Simulation summary

(112̄0)-oriented rhombohedral RuRh₂Co surface (R3̄m), 6.6 Å thick film
functional: PBEsol
density of states within about 0.2 eV of the Fermi level: 1.448 states/eV per atom
spin polarisation near the Fermi level: -10.56 %
largest spin moment on one atom: 1.898 μB

Hf2VC3 (I4/mmm), (110) surface, 9.0 Å film
functional: HSE06
density of states within about 0.2 eV of the Fermi level: 0.217 states/eV per atom

Pd5Ag4Zn (P4/mmm)
functional: HSE12
density of states within about 0.2 eV of the Fermi level: 0.231 states/eV per atom

trigonal Sc₃AsS₂ (P3̄m1)
functional: r2SCAN
density of states within about 0.2 eV of the Fermi level: 0.446 states/eV per atom

(111)-oriented L12 TaRh₃ surface, 6.7 Å thick film
functional: r2SCAN+SOC
density of states within about 0.2 eV of the Fermi level: 0.967 states/eV per atom

monoclinic Mg₂Ga₂Al₃ (C2/m)
functional: HSE06
density of states within about 0.2 eV of the Fermi level: 0.236 states/eV per atom

ZrTa4C5 (I4/mmm), (110) surface, 9.0 Å film
functional: r2SCAN
density of states within about 0.2 eV of the Fermi level: 0.250 states/eV per atom

trigonal Ti₃TaIn₂C₂ (P3m1)
functional: r2SCAN+SOC
density of states within about 0.2 eV of the Fermi level: 0.341 states/eV per atom